cubic Y2O3 (Ia-3), complex of Al substituting for Y and N substituting for O, charge +2, C1 symmetry, local vibrational mode: the highest of 5, mainly a stretch of O-N / r2SCAN / fraction of the mode's kinetic energy localized on the defect's N atom 0.52 / fractional contribution to the kinetic energy of the mode from one oxygen atom located 1.41 Å from the defect nitrogen 0.47 / tilt of the defect N atom's oscillation direction away from ⟨111⟩ 21 °
Hf1 O4 Si1 (I41/amd), complex of B substituting for Si and an O-site vacancy, charge +1, Cs symmetry, local vibrational mode: the highest of 3 / r2SCAN / fraction of the mode's kinetic energy localized on the defect's B atom 0.69 / fractional contribution to the mode's kinetic energy from the largest contributor of 3 oxygen atoms 1.39 Å from the defect's boron 0.12 / proportion of the vibrational mode's kinetic energy carried by an O neighbour 1.39 Å away from the B of the defect (2nd greatest share of 3 such neighbours) 0.06 / fraction of the mode's kinetic energy on an O atom 1.39 Å from the defect's B (3rd largest fraction among 3 such atoms) 0.06 / vibration angle of the defect's B atom with respect to the c-axis 21 °
α-Ge, complex of an Al substitutional and O in an interstitial position, at the measured lattice, charge -1, Cs symmetry, local vibrational mode: the highest of 4, shared by the defect's Al and O / r2SCAN / fraction of the mode's kinetic energy localized on the defect's O atom 0.81 / fraction of the mode's kinetic energy localized on the defect's Al atom 0.16 / mode KE fraction on one Ge (1.75 Å from defect O) 0.03 / tilt of the defect O atom's oscillation direction away from ⟨111⟩ 4 °
2H-WS2 (P63/mmc), Mo on W's site next to interstitial H, 2H polytype, at the measured lattice, charge -1, Cs symmetry, local vibrational mode: the 4th highest of 4, mostly of atoms other than the defect's H, in a phonon gap / r2SCAN / fractional contribution to the kinetic energy of the mode from one sulfur atom located 1.45 Å from the defect hydrogen 0.74 / fraction of the mode's kinetic energy localized on the defect's H atom 0.03
zircon (ZrSiO4), complex of P substituting for Si and H in an interstitial position, charge -2, C1 symmetry, local vibrational mode: the 2nd highest of 2, a bend or wag of H across its bond to P / r2SCAN (remark: the structure may be metastable in r2SCAN) / fraction of the mode's kinetic energy localized on the defect's H atom 0.95 / vibration angle of the defect's H atom with respect to the c-axis 37 °
4H-SiC, complex of P substituting for Si and a Si-site vacancy, 4H polytype, charge -2, C1 but nearly Cs symmetry, local vibrational mode: the highest of 3 found about its light atoms, mainly a stretch of C-P / r2SCAN / mode KE fraction on one C (1.69 Å from defect P) 0.72 / fraction of the mode's kinetic energy localized on the defect's P atom 0.12
cubic GaAs, complex of O substituting for As and Si substituting for As, charge 0, Cs symmetry, local vibrational mode: the 3rd highest of 6 / r2SCAN / fraction of the mode's kinetic energy localized on the defect's O atom 0.91 / mode KE fraction on one Ga (2.02 Å from defect O) 0.03 / tilt of the defect O atom's oscillation direction away from ⟨111⟩ 19 °
cubic GaP, complex of Si substituting for Ga and H in an interstitial position, charge 0, C3v symmetry, local vibrational mode: the 2nd highest of 4, a bend or wag of H across its bond to Si, 2-fold degenerate / r2SCAN / fraction of the mode's kinetic energy localized on the defect's H atom 0.98
Mg1 O1 (Fm-3m), complex of N substituting for O and N substituting for O, charge +3, C2v symmetry, local vibrational mode: the 2nd highest of 2, an asymmetric Mg-N-Mg stretch / r2SCAN / fraction of the mode's kinetic energy on the other of the two defect N atoms 0.42 / fraction of the mode's kinetic energy on a Mg atom 1.96 Å from the defect's N atom (larger fraction of 2 such atoms) 0.20 / lesser of the fractional contributions to the mode kinetic energy from the 2 Mg neighbours 1.96 Å away from the N of the defect 0.20 / kinetic energy fraction of the mode localized on an O atom near the defect 0.06 / displacement angle θ relative to ⟨110⟩ (other N of the two in the defect) 0 °
zinc-blende InP (F-43m), Mg on In's site next to P on In's site, charge -1, C1 symmetry, local vibrational mode: the 6th highest of 14 found about its light atoms, mostly of atoms other than the defect's P and Mg, in a phonon gap / r2SCAN (remark: further local modes may be missing) / squared amplitude of the normalised mass-weighted eigenvector on a nearby P atom (highest value among 3 such atoms) 0.21 / proportion of the vibrational mode's kinetic energy localised on one phosphorus atom 2.26 Å from the defect's phosphorus 0.12 / proportion of the vibrational mode's kinetic energy localised on one phosphorus atom 2.28 Å from the defect's phosphorus 0.10 / proportion of the vibrational mode's kinetic energy localised on one phosphorus atom 2.23 Å from the defect's phosphorus 0.08 / normalized kinetic energy distribution (KED) weight of the P atom contributing 2nd most to the mode out of 3 nearby 0.08 / squared amplitude of the normalized mass-weighted eigenvector on a nearby P atom (3rd largest value among 3 such atoms) 0.07
A-La2O3, complex of Hf substituting for La and N substituting for O, charge 0, at a 4-fold site of O, C3v symmetry, local vibrational mode: the highest of 3, mainly a stretch of Hf-N / r2SCAN / fraction of the mode's kinetic energy localized on the defect's N atom 0.69 / fraction of the mode's kinetic energy on an O atom 2.80 Å from the defect's N (larger fraction of 2 such atoms) 0.09 / fraction of the mode's kinetic energy on an O atom 2.80 Å from the defect's N (smaller fraction of 2 such atoms) 0.09 / fractional contribution to the kinetic energy of the mode from one oxygen atom located 2.81 Å from the defect nitrogen 0.09 / mode KE fraction on one Hf (1.96 Å from defect N) 0.02 / vibration angle of the defect's N atom with respect to the c-axis 0 °
zinc-blende ZnS, complex of Al substituting for Zn and Na substituting for Zn, charge 0, Cs symmetry, local vibrational mode: the 3rd highest of 5 found about its light atoms / r2SCAN (remark: the defect has a further local mode, which wasn't calculated) / fraction of the mode's kinetic energy localized on the defect's Al atom 0.57 / fraction of the mode's kinetic energy on an S atom 2.29 Å from the defect's Al (larger fraction of 2 such atoms) 0.18 / fraction of the mode's kinetic energy on an S atom 2.29 Å from the defect's Al (smaller fraction of 2 such atoms) 0.18 / tilt of the defect Al atom's oscillation direction away from ⟨110⟩ 0 °
rhombohedral LaAlO3, N substituting for O, charge +3, C1 symmetry, local vibrational mode: the 3rd highest of 3 found about its light atoms / r2SCAN (remark: may lie within the host's longitudinal optical band) / fraction of the mode's kinetic energy localized on the defect's N atom 0.31 / fractional contribution to the kinetic energy of the mode from one oxygen atom located 1.46 Å from the defect nitrogen 0.14 / fractional contribution to the kinetic energy of the mode from one aluminum atom located 1.83 Å from the defect nitrogen 0.09 / kinetic energy fraction of the mode localized on an O atom near the defect 0.04 / vibration angle of the defect's N atom with respect to the c-axis 54 °
wurtzite GaN (P63mc), complex of Al substituting for Ga and Be in an interstitial position, charge +2, Cs symmetry, local vibrational mode: the 8th highest of 10 found about its light atoms, in a phonon gap / r2SCAN (remark: further local modes may be missing) / fraction of the mode's kinetic energy localized on the defect's Al atom 0.36 / squared amplitude of the normalised mass-weighted eigenvector on a nearby Ga atom (highest value among 3 such atoms) 0.08 / normalized kinetic energy distribution (KED) weight of the Ga atom contributing 2nd most to the mode out of 3 nearby 0.07 / fractional contribution to the kinetic energy of the mode from one nitrogen atom located 1.85 Å from the defect aluminum 0.07 / fractional contribution to the kinetic energy of the mode from one nitrogen atom located 1.83 Å from the defect aluminum 0.06 / squared amplitude of the normalized mass-weighted eigenvector on a nearby Ga atom (3rd largest value among 3 such atoms) 0.03
zinc-blende ZnSe (F-43m), N on Se's site next to a vacancy of Se, charge -1, Cs symmetry, local vibrational mode: the 4th highest of 4, mostly of atoms other than the defect's N / r2SCAN (remark: the structure may be metastable in r2SCAN; may lie within the host's longitudinal optical band) / mode KE fraction on one Zn (1.92 Å from defect N) 0.27 / fraction of the mode's kinetic energy on a Zn atom 1.98 Å from the defect's N atom (larger fraction of 2 such atoms) 0.18 / lesser of the fractional contributions to the mode kinetic energy from the 2 Zn neighbours 1.98 Å away from the N of the defect 0.18 / mode KE fraction on one Zn (1.99 Å from defect N) 0.17
C-type Sc2O3, complex of F substituting for O and H in an interstitial position, charge -1, C1 symmetry, local vibrational mode: the 3rd highest of 3 / r2SCAN / fraction of the mode's kinetic energy localized on the defect's H atom 0.87 / fractional contribution to the kinetic energy of the mode from one oxygen atom located 2.31 Å from the defect hydrogen 0.02 / fractional contribution to the kinetic energy of the mode from one oxygen atom located 2.45 Å from the defect hydrogen 0.02 / tilt of the defect H atom's oscillation direction away from ⟨111⟩ 7 °
HfO2 (Pca21), Zr on Hf's site next to interstitial H, charge +1, C1 symmetry, local vibrational mode: the 3rd highest of 3, a bend or wag of H across its bond to O / r2SCAN (remark: may lie within the host's longitudinal optical band) / fraction of the mode's kinetic energy localized on the defect's H atom 0.81 / fractional contribution to the kinetic energy of the mode from one oxygen atom located 0.97 Å from the defect hydrogen 0.05
Te1 Zn1 (F-43m), H in an interstitial position, charge -1, C2v symmetry, local vibrational mode: the highest of 4, an asymmetric Zn-H-Zn stretch / r2SCAN / fraction of the mode's kinetic energy localized on the defect's H atom 0.99 / tilt of the defect H atom's oscillation direction away from ⟨110⟩ 2 °